Computed values

TiIr2Zn (space group P4/mmm) by WC => density of states within about 0.2 eV of the Fermi level 0.140 states/eV per atom
PdIrGe (space group P6₃mc) by HISS => density of states within about 0.2 eV of the Fermi level 0.287 states/eV per atom
TiCuAl4 (space group I4/mmm) by PBEsol => density of states within about 0.2 eV of the Fermi level 0.940 states/eV per atom, shear modulus (Hill average) 44.14 GPa, Young's modulus (Hill average) 112.4 GPa, elastic constant C11 100.8 GPa, elastic constant C12 74.59 GPa, elastic constant C13 54.42 GPa
NbWMoSi₆ (space group Fmm2) by vdW-DF-cx => density of states within about 0.2 eV of the Fermi level 0.286 states/eV per atom
L12 MnPt₃ (space group Pm-3m), +1.6% (110) biaxial strain by r2SCAN => density of states within about 0.2 eV of the Fermi level 0.726 states/eV per atom, mean Fermi velocity 4.660 10⁵ m/s, spin polarisation near the Fermi level 18.79 %, largest spin moment on one atom 4.154 μB, energy relative to the unstrained cell 9.185 meV/atom, mean in-plane stress, positive in tension 5.989 GPa; vs lab value: unstrained MnPt3 (Cu3Au type, Pm-3m): ordered moment = 3.6 μB (for Mn, 77 K, neutron diffraction and magnetization)
ScTiNi₄Al₂ (space group P4/mmm) by r²SCAN+SOC => density of states within about 0.2 eV of the Fermi level 0.623 states/eV per atom
YPt₅As (space group P4/mmm) by AM05 => density of states within about 0.2 eV of the Fermi level 0.278 states/eV per atom
NbPd₂ (space group Immm), -3% (100) biaxial strain, out-of-plane dimension fixed by LAK => density of states within about 0.2 eV of the Fermi level 0.537 states/eV per atom, mean Fermi velocity 5.886 10⁵ m/s
ZrTiAu (space group I4mm) by WC => density of states within about 0.2 eV of the Fermi level 0.633 states/eV per atom, mean Fermi velocity 3.183 10⁵ m/s
CuCdAs (space group P6₃mc), at the lattice parameters of CuZnAs by LAK => density of states within about 0.2 eV of the Fermi level 0.048 states/eV per atom
SrZnSi (space group P6₃/mmc) by r2SCAN => density of states within about 0.2 eV of the Fermi level 0.176 states/eV per atom
Ca2Cu2AsSb (space group P-6m2) by r2SCAN => density of states within about 0.2 eV of the Fermi level 0.132 states/eV per atom
MoFe₈ (space group I4/mmm) by r2SCAN (remark: doubtful) => density of states within about 0.2 eV of the Fermi level 0.729 states/eV per atom, spin polarisation near the Fermi level -3.20 %, largest spin moment on one atom 2.673 μB
Hf₄CN₃ (space group Cmmm) by LDA => density of states within about 0.2 eV of the Fermi level 0.258 states/eV per atom
Cu2Ge (space group Fm-3m) by r²SCAN-L => density of states within about 0.2 eV of the Fermi level 0.392 states/eV per atom, mean Fermi velocity 10.12 10⁵ m/s
Au3BiTe4 (space group C2/m), on the lattice of Ag3BiTe4 by HSE06 => density of states within about 0.2 eV of the Fermi level 0.224 states/eV per atom
Li2ZrP2 (space group P-3m1) by OFR2 => density of states within about 0.2 eV of the Fermi level 0.077 states/eV per atom
MgGa (space group Cmcm) by HSE06 => density of states within about 0.2 eV of the Fermi level 0.292 states/eV per atom, mean Fermi velocity 10.90 10⁵ m/s
CdY₃N (space group Pmmm) by LDA => density of states within about 0.2 eV of the Fermi level 0.710 states/eV per atom
YAuInGa4 (space group P4/mmm) by PBEsol => density of states within about 0.2 eV of the Fermi level 0.411 states/eV per atom, shear modulus (Hill average) 27.33 GPa, Young's modulus (Hill average) 73.50 GPa, elastic constant C11 113.6 GPa, elastic constant C12 56.99 GPa, elastic constant C13 60.11 GPa
Ti3Au (space group P4/mmm), +2% biaxial strain in the (001) plane by HSE06 => density of states within about 0.2 eV of the Fermi level 0.633 states/eV per atom, mean Fermi velocity 2.716 10⁵ m/s, energy relative to the unstrained cell 8.384 meV/atom, mean in-plane stress, positive in tension 3.282 GPa
La₂Al₃Ge (space group P-6m2), at the lattice parameters of Sr₂Al₃Ge by r2SCAN => density of states within about 0.2 eV of the Fermi level 0.454 states/eV per atom, Drude plasma energy (mean over directions) 3.458 eV, Drude plasma energy (in the basal plane) 3.691 eV, Drude plasma energy (along c) 2.935 eV, resistivity times mean free path, ρλ (mean over directions) 22.55 10⁻¹⁶ Ω m², resistivity times mean free path, ρλ (in the basal plane) 19.86 10⁻¹⁶ Ω m²
In₃RhGa₂ (space group Immm) by HSEsol => density of states within about 0.2 eV of the Fermi level 0.294 states/eV per atom
YMgPd6 (space group P4/mmm) by PBEsol+SOC => density of states within about 0.2 eV of the Fermi level 0.939 states/eV per atom
TiMoCSi (space group Pmm2) by PBEsol => density of states within about 0.2 eV of the Fermi level 0.577 states/eV per atom, shear modulus (Hill average) 79.97 GPa, Young's modulus (Hill average) 210.3 GPa, Poisson's ratio (Hill average) 0.315, longitudinal speed of sound in a polycrystal 7.102 km/s, transverse speed of sound in a polycrystal 3.693 km/s
Ta2GaC (space group R3m) by vdW-DF-cx => density of states within about 0.2 eV of the Fermi level 0.349 states/eV per atom, mean Fermi velocity 5.476 10⁵ m/s
MoAgCu₂ (space group Pmm2) by r2SCAN => density of states within about 0.2 eV of the Fermi level 0.708 states/eV per atom, mean Fermi velocity 3.080 10⁵ m/s, Drude plasma energy (mean over directions) 4.261 eV, resistivity times mean free path, ρλ (mean over directions) 12.28 10⁻¹⁶ Ω m²
Mg₂HfZn₃ (space group P4/mmm) by MS2 => density of states within about 0.2 eV of the Fermi level 0.371 states/eV per atom
Ca₂MoCuN₂ (space group Pmmm) by MS1 => density of states within about 0.2 eV of the Fermi level 0.451 states/eV per atom, spin polarisation near the Fermi level -53.26 %, largest spin moment on one atom 1.745 μB
Ti2NbAu (space group Fm-3m) by r2SCAN => density of states within about 0.2 eV of the Fermi level 0.601 states/eV per atom, mean Fermi velocity 3.141 10⁵ m/s, Drude plasma energy (mean over directions) 3.103 eV, resistivity times mean free path, ρλ (mean over directions) 19.29 10⁻¹⁶ Ω m²
ordered CaGe₀.₅Si₀.₅ (space group Amm2) by HSE06 => density of states within about 0.2 eV of the Fermi level 0.311 states/eV per atom, mean Fermi velocity 3.984 10⁵ m/s
TaIn3 (space group I4/mmm) by optB86b-vdW => density of states within about 0.2 eV of the Fermi level 0.344 states/eV per atom, mean Fermi velocity 3.433 10⁵ m/s